## Cs2IrClBr5 (I4mm), (100) surface, 3.7 Å film
MACE-MPA-0 (machine-learned potential) results
surface energy σ: 0.12 J/m²

## B19 MoRh (Pmma), (100) surface, 13.1 Å film
HSE results
remark: doubtful: it includes the strain energy of another functional's geometry
surface energy σ: 2.49 J/m²

## MgScNiCu intermetallic (F-43m, cubic), (110) surface plane, 4.4 Å film
DFT-LDA results
remark: doubtful: it includes the strain energy of another functional's geometry
surface energy σ: 1.62 J/m²

## Y6Zn5Al (Cmmm), (010) surface, 7.5 Å film
optPBE-vdW results
remark: doubtful: it includes the strain energy of another functional's geometry
surface energy σ: 1.10 J/m²

## scandium ruthenium phosphide Sc6RuP2 (P-62m, hexagonal), (10-10) surface plane, 12.4 Å film
MACE-MPA-0 (machine-learned potential) results
surface energy σ: 1.04 J/m²

## lanthanum indium antimonide La6In2Sb (P-62m, hexagonal), (10-10) surface plane, 7.5 Å film
HSE results
remark: doubtful: it includes the strain energy of another functional's geometry
surface energy σ: 0.93 J/m²

## DyTl intermetallic (Pm-3m, cubic), (110) surface plane, 8.0 Å film
MACE-MPA-0 (machine-learned potential) results
surface energy σ: 0.73 J/m²

## PtNiAl3 (P3m1), (11-20) surface, 8.2 Å film
PET-OMat-S (machine-learned potential) results
surface energy σ: 1.44 J/m²

## BaMg2S3 (Immm), (010) surface, 5.2 Å film
GGA-PBEsol results
surface energy σ: 0.41 J/m²

## zirconium ruthenium silicide ZrRu2Si2 (I4/mmm, tetragonal), (100) surface plane, 6.1 Å film
GGA-PBEsol results
surface energy σ: 2.60 J/m²

## In4AlP2Sb3(010) surface (Cm, monoclinic), 6.5 Å film
HSE results
surface energy σ: 0.53 J/m²

## NbCoCuIn (F-43m), (110) surface, 8.7 Å film
r²SCAN results
surface energy σ: 1.79 J/m²

## Ag2CuIn4 intermetallic (C2/m, monoclinic), (110) surface plane, 8.1 Å film
r²SCAN+SOC results
remark: doubtful: it includes the strain energy of another functional's geometry
surface energy σ: 0.80 J/m²

## LaMnRuP2 (I-4m2), (100) surface, 6.0 Å film
r²SCAN results
remark: doubtful: it includes the strain energy of another functional's geometry
surface energy σ: 1.45 J/m²

## V (Pm-3n), (001) surface, 4.1 Å film
MEAM (force field) results
surface energy σ: 2.40 J/m²
observed: V (bcc, Im-3m): mean surface energy 2.5 J/m²

## potassium thallium selenide KTlSe2 (I4/mcm, tetragonal), (101) surface plane, 13.2 Å film
r²SCAN results
surface energy σ: 0.36 J/m²

## Co2PtNi2Al5 intermetallic (P4/mmm, tetragonal), (110) surface plane, 4.0 Å film
r²SCAN+rVV10 results
surface energy σ: 2.27 J/m²

## Pt6Cu5Al (Cmmm), (010) surface, 5.9 Å film
GGA-PBEsol results
surface energy σ: 2.13 J/m²

## SrAu2ZnSn (I-4m2), (100) surface, 6.6 Å film
HISS results
remark: doubtful: it includes the strain energy of another functional's geometry
surface energy σ: 0.82 J/m²

## CuGe2As3(010) surface (Cc, monoclinic), 5.9 Å film
PET-OMAD-S (machine-learned potential) results
surface energy σ: 0.62 J/m²

## Ti2NbIn intermetallic (Cmcm, orthorhombic), (001) surface plane, 4.7 Å film
AM05 results
remark: doubtful: it includes the strain energy of another functional's geometry
surface energy σ: 1.87 J/m²

## yttrium carbide Y2C (Fd-3m, cubic), (001) surface plane, 5.1 Å film
DFT-LDA results
remark: doubtful: it includes the strain energy of another functional's geometry
surface energy σ: 1.16 J/m²

## Sr2CrN3 (P-1), (001) surface, 18.1 Å film
GGA-PBEsol results
surface energy σ: 0.91 J/m²

## cesium indium bromide CsInBr3 (P-1, triclinic), (110) surface plane, 8.4 Å film
MS2 results
remark: doubtful: it includes the strain energy of another functional's geometry
surface energy σ: 0.26 J/m²

## calcium platinum phosphide CaPtP (P213, cubic), (001) surface plane, 9.3 Å film
r²SCAN+SOC results
surface energy σ: 1.06 J/m²

## MnAu4Ag (P4/mmm), (101) surface, 12.5 Å film
MACE-MPA-0 (machine-learned potential) results
remark: not the ground state
surface energy σ: 1.01 J/m²

## zircon-type GdVO4(100) surface, 3.6 Å film
GGA-PBEsol results
surface energy σ: 0.61 J/m²

## ytterbium aluminum silicide YbAl2Si2 (P-3m1, trigonal), (11-20) surface plane, 16.5 Å film
PET-OMat-S (machine-learned potential) results
surface energy σ: 0.99 J/m²

## yttrium nickel arsenide YNi4As2 (P42/mnm, tetragonal), (001) surface plane, 3.7 Å film
DFT-LDA results
remark: doubtful: it includes the strain energy of another functional's geometry
surface energy σ: 1.74 J/m²

## barium palladium tin antimonide BaPd2SnSb (P21/m, monoclinic), (010) surface plane, 9.3 Å film
BEEF-vdW results
remark: doubtful: it includes the strain energy of another functional's geometry
surface energy σ: 0.69 J/m²

## MnFe2Co3 intermetallic (P4/mmm, tetragonal), (110) surface plane, 8.0 Å film
HSE results
remark: doubtful: it includes the strain energy of another functional's geometry
surface energy σ: 2.31 J/m²

## Pd3Ag intermetallic (P63/mmc, hexagonal), (0001) surface plane, 9.1 Å film
r²SCAN results
surface energy σ: 1.31 J/m²